Relaxed structures from a DFT study of interstitial H near the interface of SiO2 on Ge(001)

They can include metastable forms and reference structures, such as a clean host or a free molecule. Learned potentials proposed many of the starting structures, and made any amorphous part.

A periodic cell (Ge96H5O71Si30, charge +1), relaxed in HSE06:
202
Lattice="11.3532 0 0 0 11.3532 0 -0.0758 -0.4005 28.642" pbc="T T T"
O 11.325 5.694 0.348
O 5.646 11.237 0.352
Ge 9.802 10.056 0.665
Ge 6.939 6.849 0.78
Ge 10.29 4.37 0.894
Ge 4.515 10.055 1.026
Ge 6.659 1.133 1.079
Ge 1.977 1.825 1.104
Ge 3.629 3.661 1.057
Ge 1.135 6.779 1.121
Ge 8.445 5.468 2.152
Ge 11.18 8.555 2.163
Ge 0.059 2.739 2.318
Ge 5.658 8.341 2.293
Ge 8.443 11.287 2.264
Ge 5.434 2.727 2.406
Ge 2.704 5.461 2.416
Ge 2.856 11.282 2.363
Ge 9.819 7.017 3.592
Ge 1.331 9.835 3.644
Ge 9.892 1.334 3.665
Ge 7.022 4.122 3.659
Ge 4.191 6.937 3.693
Ge 7.094 9.782 3.709
Ge 4.199 1.256 3.899
Ge 1.328 4.119 3.89
Ge 8.449 2.722 5.093
Ge 5.633 5.547 5.111
Ge 11.221 5.616 5.117
Ge 2.746 8.389 5.07
Ge 8.474 8.367 5.13
Ge 11.293 11.245 5.098
Ge 5.663 11.172 5.18
Ge 2.765 2.691 5.254
Ge 9.833 4.168 6.529
Ge 1.339 6.988 6.536
Ge 7.03 6.967 6.54
Ge 4.169 9.774 6.534
Ge 9.894 9.803 6.531
Ge 1.321 1.274 6.592
Ge 7.07 1.285 6.551
Ge 4.225 4.137 6.572
Ge 11.263 2.742 7.942
Ge 2.772 5.557 7.949
Ge 5.595 8.366 7.942
Ge 5.636 2.7 7.973
Ge 8.432 5.556 7.974
Ge 11.296 8.4 7.979
Ge 2.761 11.202 7.965
Ge 8.474 11.213 7.956
Ge 7.014 9.793 9.349
Ge 4.193 1.268 9.371
Ge 9.874 1.309 9.354
Ge 1.356 4.127 9.372
Ge 7.041 4.127 9.399
Ge 4.194 6.961 9.375
Ge 9.863 6.968 9.393
Ge 1.351 9.814 9.41
Ge 11.279 -0.079 10.789
Ge 2.772 2.683 10.787
Ge 8.462 2.688 10.787
Ge 5.604 5.54 10.796
Ge 11.298 5.54 10.797
Ge 2.794 8.39 10.782
Ge 8.421 8.398 10.789
Ge 5.605 11.195 10.787
Ge 7.042 1.253 12.184
Ge 4.208 4.088 12.196
Ge 9.896 4.077 12.204
Ge 1.383 6.983 12.179
Ge 7.002 6.979 12.222
Ge 4.187 9.794 12.239
Ge 9.817 9.879 12.172
Ge 1.354 1.29 12.25
Ge 8.446 5.507 13.545
Ge 11.296 8.489 13.483
Ge 5.644 2.645 13.596
Ge 2.799 5.524 13.572
Ge 2.744 -0.167 13.667
Ge 8.402 -0.121 13.69
Ge 11.293 2.685 13.701
Ge 5.572 8.376 13.689
Ge 9.924 6.984 14.789
Ge 4.178 1.269 15.032
Ge 7.076 4.068 14.984
Ge 9.85 1.264 15.145
Ge 1.342 4.21 15.054
Ge 4.136 6.941 15.086
Ge 1.335 9.753 15.095
Ge 6.97 9.791 15.135
Ge 0.38 6.175 16.185
Ge 8.696 8.456 16.241
Ge 3.044 3.003 16.3
Ge 5.477 5.296 16.326
Ge 2.233 7.847 16.329
Ge 8.798 3.065 16.401
Ge 5.532 -0.105 16.53
H 9.881 4.136 16.546
Ge 11.007 10.9 16.494
O 9.935 9.547 16.822
O 4.23 4.179 16.889
O 6.615 1.008 17.373
O 8.265 7.614 17.722
O 2.455 2.34 17.845
O 6.423 5.687 17.785
O 10.893 6.032 17.753
H 2.525 8.175 17.792
O 4.598 10.446 17.832
O 8.381 2.722 18.095
O 5.718 8.115 18.106
O 11.293 -0.026 18.2
Si 6.931 7.082 18.426
Si 7.069 1.941 18.61
O 1.317 4.523 18.764
Si 5.173 9.392 18.922
O 5.921 2.975 19.043
Si 2.25 3.272 19.139
Si 0.183 5.594 19.159
O 8.967 10.542 19.341
Si 10.567 10.731 19.519
O 3.603 3.899 19.728
O 6.403 10.011 19.741
O 0.846 6.884 19.88
O 11.102 9.263 19.916
O 7.34 1.094 19.952
O 7.263 7.026 20.032
O 4.071 8.869 19.967
O 10.436 4.923 20.117
Si 5.115 3.729 20.184
Si 7.653 10.89 20.192
O 1.623 2.413 20.358
O 5.63 5.2 20.518
O 10.848 0.389 20.751
Si 0.527 8.184 20.781
Si 6.917 5.902 21.144
O 9.575 2.656 21.199
Si 9.607 4.265 21.317
O 8.111 4.838 21.29
O 1.89 8.866 21.331
Si 3.424 8.382 21.351
O 3.402 6.759 21.502
O 5.162 2.977 21.633
O 7.875 10.639 21.769
Si 10.459 1.471 21.868
Si 1.634 2.901 21.899
O 1.712 4.544 21.872
O 11.093 7.659 22.108
Si 2.691 5.695 22.499
O 0.378 2.173 22.573
O 6.539 6.439 22.644
O 4.219 9.06 22.591
O 10.318 4.611 22.738
O 2.9 2.424 22.777
Si 4.249 3.282 22.923
Si 8.196 0.089 23.123
O 9.667 0.718 23.064
O 3.887 4.834 23.21
O 7.161 1.325 23.345
O 4.838 0.141 23.52
O 1.794 6.578 23.509
Si 0.39 7.4 23.572
Si 4.353 9.992 23.896
Si 5.798 1.234 24.172
O 5.079 2.71 24.208
Si 9.938 5.154 24.197
O 8.351 5.388 24.186
Si 7.117 6.396 24.154
O 0.632 8.842 24.239
O 7.97 10.435 24.357
O 10.72 6.533 24.47
O 7.585 7.869 24.561
O 2.92 10.173 24.591
O 5.515 9.422 24.881
Si 7.114 9.304 25.119
Si 1.639 9.501 25.297
O 10.224 4.112 25.409
O 6.164 5.823 25.386
H 5.442 3.344 25.649
O 6.101 0.979 25.76
O 8.344 2.363 26.068
O 2.216 8.324 26.243
O 0.815 10.583 26.178
O 5.972 3.451 26.497
Si 9.247 3.623 26.594
H 9.662 8.015 26.611
Si 6.929 1.968 26.71
O 7.526 9.389 26.686
Si 6.574 5.065 26.756
O 8.145 4.791 26.938
Si 8.621 8.519 27.533
Si 2.441 8.358 27.835
Si 0.776 10.838 27.781
O 9.961 3.196 27.954
O 1.596 0.841 28.081
O 5.924 5.566 28.13
O 7.032 1.66 28.241
O 3.944 8.812 28.189
H 3.918 3.598 28.258
O 7.91 7.297 28.285
O 2.075 6.916 28.418
O 1.456 9.508 28.463
O 10.677 10.942 28.473

A periodic cell (Ge96H5O71Si30, net moment 1 μB), relaxed in HSE06:
202
Lattice="11.3532 0 0 0 11.3532 0 -0.0758 -0.4005 28.642" pbc="T T T"
O 11.32 5.698 0.388
O 5.632 11.21 0.386
Ge 9.84 10.107 0.648
Ge 6.932 6.86 0.798
Ge 10.269 4.371 0.892
Ge 6.689 1.107 1.049
Ge 1.999 1.838 1.107
Ge 3.644 3.681 1.054
Ge 1.131 6.783 1.149
Ge 4.506 10.035 1.054
Ge 8.428 5.462 2.16
Ge 11.173 8.57 2.164
Ge 0.052 2.732 2.302
Ge 5.65 8.322 2.32
Ge 8.437 11.266 2.273
Ge 5.457 2.716 2.372
Ge 2.703 5.457 2.433
Ge 2.852 11.282 2.373
Ge 9.812 7.016 3.586
Ge 9.89 1.323 3.661
Ge 7.019 4.108 3.662
Ge 4.182 6.933 3.715
Ge 1.327 9.834 3.654
Ge 7.092 9.767 3.719
Ge 4.216 1.261 3.885
Ge 1.317 4.108 3.887
Ge 8.449 2.713 5.094
Ge 5.629 5.534 5.117
Ge 11.214 5.614 5.113
Ge 2.739 8.387 5.083
Ge 8.472 8.356 5.138
Ge 11.288 11.243 5.104
Ge 2.768 2.685 5.244
Ge 5.665 11.17 5.179
Ge 9.828 4.165 6.529
Ge 1.329 6.984 6.54
Ge 7.025 6.958 6.545
Ge 4.166 9.776 6.537
Ge 9.887 9.799 6.535
Ge 1.322 1.272 6.59
Ge 7.067 1.281 6.556
Ge 4.217 4.131 6.576
Ge 11.261 2.74 7.941
Ge 5.59 8.364 7.944
Ge 5.629 2.695 7.976
Ge 8.425 5.549 7.979
Ge 2.764 5.553 7.952
Ge 11.287 8.396 7.984
Ge 2.756 11.2 7.968
Ge 8.468 11.209 7.962
Ge 4.186 1.266 9.375
Ge 9.87 1.307 9.355
Ge 1.349 4.125 9.377
Ge 7.031 4.123 9.403
Ge 4.185 6.96 9.376
Ge 9.853 6.964 9.398
Ge 1.343 9.812 9.413
Ge 7.006 9.791 9.354
Ge 11.271 -0.081 10.794
Ge 2.764 2.681 10.792
Ge 8.453 2.684 10.789
Ge 5.595 5.539 10.798
Ge 11.287 5.538 10.802
Ge 2.784 8.388 10.786
Ge 8.412 8.396 10.795
Ge 5.596 11.195 10.793
Ge 7.032 1.253 12.191
Ge 4.198 4.09 12.2
Ge 9.884 4.074 12.207
Ge 1.367 6.984 12.183
Ge 6.991 6.977 12.226
Ge 4.176 9.793 12.241
Ge 9.805 9.878 12.178
Ge 1.346 1.288 12.256
Ge 8.436 5.507 13.548
Ge 11.282 8.489 13.493
Ge 5.637 2.652 13.602
Ge 2.783 5.525 13.573
Ge 2.736 -0.17 13.675
Ge 8.387 -0.126 13.698
Ge 11.28 2.681 13.704
Ge 5.559 8.376 13.692
Ge 9.905 6.985 14.8
Ge 4.173 1.272 15.033
Ge 7.067 4.077 14.995
Ge 9.836 1.26 15.15
Ge 1.323 4.212 15.053
Ge 4.117 6.944 15.083
Ge 1.32 9.754 15.104
Ge 6.95 9.789 15.145
Ge 0.361 6.175 16.194
Ge 3.025 3.002 16.29
Ge 5.459 5.309 16.327
Ge 2.218 7.845 16.335
Ge 8.67 8.449 16.259
Ge 8.792 3.066 16.404
Ge 5.527 -0.092 16.539
H 9.879 4.135 16.538
Ge 10.987 10.894 16.505
O 9.924 9.532 16.823
O 4.216 4.179 16.858
O 6.65 0.992 17.367
O 8.226 7.612 17.738
O 2.441 2.349 17.834
O 6.364 5.716 17.803
O 10.873 6.038 17.762
H 2.519 8.172 17.795
O 4.576 10.49 17.845
O 8.383 2.728 18.098
O 5.685 8.163 18.086
O 11.27 -0.029 18.205
Si 6.874 7.112 18.441
Si 7.075 1.935 18.611
O 1.348 4.567 18.713
Si 5.152 9.43 18.931
O 5.904 2.954 19.009
Si 2.256 3.304 19.12
Si 0.201 5.606 19.157
O 8.949 10.528 19.349
Si 10.544 10.746 19.536
O 3.616 3.943 19.669
O 6.388 10.041 19.742
O 0.837 6.916 19.864
O 7.354 1.103 19.958
O 7.16 7.082 20.049
O 4.058 8.908 19.98
O 11.098 9.292 19.954
O 10.511 4.875 20.126
Si 5.107 3.702 20.172
Si 7.646 10.897 20.216
O 1.619 2.453 20.335
O 5.675 5.141 20.539
O 10.798 0.442 20.735
Si 0.53 8.198 20.797
O 9.509 2.692 21.249
O 8.192 4.975 21.244
Si 6.908 5.929 21.166
Si 9.636 4.301 21.34
O 1.892 8.88 21.343
Si 3.429 8.401 21.37
O 3.415 6.776 21.476
O 5.085 2.896 21.575
O 1.705 4.574 21.839
O 7.868 10.635 21.786
Si 10.41 1.498 21.882
Si 1.613 2.93 21.885
O 11.108 7.653 22.119
O 0.345 2.206 22.543
Si 2.715 5.697 22.472
O 4.216 9.068 22.615
O 6.522 6.427 22.667
O 2.852 2.435 22.775
O 10.355 4.639 22.752
Si 4.241 3.242 22.914
O 9.654 0.704 23.072
H 7.16 3.632 23.091
O 3.906 4.818 23.139
Si 8.182 0.064 23.164
O 7.15 1.28 23.398
O 1.835 6.593 23.493
O 4.849 0.133 23.567
Si 0.424 7.4 23.58
Si 4.361 9.996 23.931
Si 5.781 1.256 24.244
O 5.055 2.689 24.171
Si 9.966 5.172 24.219
O 8.394 5.432 24.172
Si 7.09 6.348 24.191
O 0.65 8.848 24.241
O 7.989 10.376 24.377
O 10.775 6.537 24.496
O 7.543 7.831 24.594
O 2.924 10.171 24.623
O 5.506 9.406 24.921
Si 7.104 9.269 25.149
Si 1.642 9.501 25.317
O 10.235 4.13 25.427
O 6.158 5.724 25.382
O 6.098 1.001 25.815
O 8.305 2.435 26.075
O 0.811 10.577 26.202
O 2.205 8.317 26.263
Si 9.209 3.678 26.597
H 9.63 7.916 26.641
O 7.519 9.327 26.72
Si 6.881 2.055 26.764
O 6.016 3.44 26.837
Si 6.547 4.975 26.786
O 8.173 4.902 26.943
Si 8.649 8.517 27.568
Si 0.815 10.857 27.801
Si 2.439 8.348 27.852
O 9.944 3.229 27.954
O 1.672 0.841 28.08
O 5.946 5.744 28.086
O 7.199 1.474 28.219
O 3.941 8.791 28.218
H 3.923 3.633 28.259
O 2.062 6.91 28.438
O 10.748 -0.334 28.548
O 1.465 9.509 28.48
O 8.031 7.439 28.576

A periodic cell (Ge96H5O71Si30, charge -1), relaxed in HSE06:
202
Lattice="11.3532 0 0 0 11.3532 0 -0.0758 -0.4005 28.642" pbc="T T T"
O 0.011 5.685 0.399
O 5.654 11.179 0.406
Ge 9.842 10.044 0.61
Ge 10.335 4.325 0.853
Ge 6.738 1.065 1.04
Ge 3.687 3.654 1.033
Ge 6.987 6.832 0.952
Ge 2.042 1.804 1.107
Ge 1.182 6.767 1.144
Ge 4.545 9.984 1.058
Ge 8.545 5.443 2.195
Ge 11.21 8.547 2.151
Ge 0.096 2.701 2.297
Ge 5.512 2.7 2.344
Ge 8.475 11.22 2.268
Ge 2.75 5.431 2.42
Ge 5.677 8.307 2.388
Ge 2.898 11.248 2.369
Ge 9.92 1.296 3.648
Ge 7.069 4.095 3.646
Ge 9.895 6.994 3.612
Ge 1.358 9.815 3.646
Ge 4.2 6.907 3.738
Ge 7.127 9.76 3.745
Ge 4.267 1.247 3.865
Ge 1.358 4.088 3.876
Ge 8.481 2.69 5.084
Ge 5.67 5.509 5.112
Ge 11.275 5.592 5.13
Ge 8.518 8.334 5.134
Ge 2.757 8.368 5.089
Ge 11.32 11.225 5.095
Ge 2.811 2.664 5.226
Ge 5.701 11.166 5.188
Ge 9.863 4.144 6.519
Ge 7.065 6.938 6.533
Ge 4.198 9.761 6.529
Ge 9.923 9.783 6.531
Ge 1.359 1.255 6.573
Ge 7.101 1.272 6.561
Ge 4.254 4.109 6.566
Ge 1.368 6.967 6.559
Ge 11.297 2.721 7.926
Ge 2.809 5.532 7.949
Ge 5.629 8.345 7.927
Ge 5.66 2.684 7.977
Ge 8.459 5.532 7.969
Ge 11.316 8.383 7.986
Ge 2.786 11.185 7.959
Ge 8.501 11.192 7.955
Ge 9.9 1.294 9.34
Ge 7.036 9.775 9.343
Ge 4.212 1.253 9.367
Ge 1.381 4.107 9.364
Ge 7.059 4.119 9.399
Ge 4.232 6.942 9.363
Ge 9.878 6.951 9.391
Ge 1.371 9.802 9.405
Ge 11.295 -0.09 10.783
Ge 2.789 2.666 10.787
Ge 8.482 2.675 10.77
Ge 5.625 5.528 10.806
Ge 11.319 5.524 10.782
Ge 2.826 8.373 10.756
Ge 8.437 8.382 10.79
Ge 5.622 11.178 10.776
Ge 1.419 6.964 12.145
Ge 7.056 1.245 12.162
Ge 1.359 1.28 12.249
Ge 4.221 4.069 12.201
Ge 9.912 4.065 12.186
Ge 7.014 6.976 12.231
Ge 4.195 9.782 12.223
Ge 9.833 9.867 12.166
Ge -0.005 8.477 13.441
Ge 8.468 5.493 13.53
Ge 5.652 2.613 13.594
Ge 2.801 5.51 13.568
Ge 2.741 -0.191 13.653
Ge 8.412 -0.115 13.673
Ge 11.3 2.685 13.697
Ge 5.574 8.388 13.69
Ge 9.968 6.986 14.727
Ge 4.159 1.239 15.024
Ge 7.091 4.05 14.958
Ge 9.851 1.27 15.136
Ge 1.33 4.212 15.062
Ge 4.128 6.944 15.066
Ge 1.334 9.739 15.098
Ge 6.949 9.843 15.126
Ge 8.709 8.487 16.098
Ge 0.36 6.172 16.21
Ge 3.03 2.981 16.289
Ge 5.471 5.283 16.257
Ge 2.23 7.833 16.338
Ge 8.78 3.048 16.417
Ge 10.996 10.903 16.489
Ge 5.488 -0.096 16.58
H 9.866 4.115 16.57
O 4.24 4.154 16.802
O 9.899 9.568 16.797
O 6.438 1.14 17.395
O 8.27 7.467 17.436
O 6.385 5.646 17.72
O 10.873 6.006 17.765
H 2.546 8.169 17.793
O 2.521 2.355 17.863
O 4.591 10.387 17.856
O 5.798 8.114 18.026
O 8.358 2.67 18.091
O 11.274 -0.008 18.183
Si 6.989 7.034 18.29
Si 6.994 2.006 18.653
O 1.319 4.516 18.717
Si 5.21 9.317 18.924
O 5.965 3.131 19.122
Si 2.311 3.322 19.145
Si 0.183 5.563 19.176
O 8.958 10.601 19.341
Si 10.563 10.729 19.514
O 3.634 4.053 19.669
O 6.425 9.971 19.726
O 7.481 6.98 19.816
O 11.098 9.241 19.818
O 7.236 1.083 19.942
O 0.838 6.871 19.867
O 4.14 8.713 19.957
O 10.483 4.854 20.141
Si 5.132 3.939 20.228
Si 7.63 10.902 20.204
O 1.706 2.428 20.344
O 5.639 5.422 20.539
Si 0.533 8.201 20.738
O 10.895 0.329 20.772
O 8.041 4.661 20.986
Si 7.085 5.979 21.045
O 9.585 2.568 21.144
O 1.907 8.909 21.224
Si 9.537 4.183 21.265
Si 3.424 8.37 21.368
O 3.293 6.772 21.632
O 5.113 3.172 21.651
O 7.859 10.66 21.768
Si 10.456 1.419 21.877
Si 1.639 2.889 21.897
O 1.641 4.531 21.86
O 11.074 7.746 22.06
O 7.133 6.686 22.44
O 0.376 2.147 22.544
Si 2.56 5.681 22.587
O 4.21 9.134 22.554
O 10.07 4.582 22.735
O 2.9 2.412 22.765
Si 4.221 3.318 22.989
O 9.655 0.676 23.068
Si 8.164 0.069 23.16
O 3.717 4.821 23.323
O 7.142 1.301 23.381
O 4.807 0.178 23.601
O 1.574 6.507 23.56
Si 0.205 7.389 23.568
H 5.38 6.395 23.831
Si 4.336 10.018 23.907
O 5.08 2.732 24.199
Si 9.616 5.177 24.172
Si 6.8 6.386 24.185
Si 5.785 1.286 24.252
O 8.029 5.246 24.254
O 10.392 6.6 24.332
O 0.534 8.787 24.307
O 7.946 10.375 24.354
O 2.857 10.121 24.542
O 7.498 7.807 24.651
O 5.466 9.437 24.911
Si 7.071 9.25 25.13
Si 1.608 9.452 25.295
O 10.122 4.234 25.408
O 6.123 1.011 25.814
O 6.246 5.897 25.826
O 8.347 2.424 26.107
O 2.231 8.302 26.25
O 0.821 10.546 26.207
Si 9.237 3.675 26.637
H 9.526 7.811 26.65
O 7.508 9.39 26.707
Si 6.923 2.033 26.784
O 6.057 3.396 26.942
Si 6.593 4.946 27.025
O 8.225 4.802 27.24
Si 8.56 8.483 27.536
Si 2.478 8.323 27.834
Si 0.836 10.819 27.802
O 10.112 3.174 27.909
O 1.687 0.808 28.087
O 7.281 1.377 28.209
H 3.927 3.593 28.229
O 3.98 8.75 28.221
O 2.096 6.885 28.422
O 5.971 5.482 28.457
O 1.508 9.48 28.479
O 10.773 -0.389 28.561
O 7.862 7.498 28.581
